La5Te5S2 (space group C2/m), (20-3) surface by r2SCAN+rVV10 => surface energy 0.6 J/m²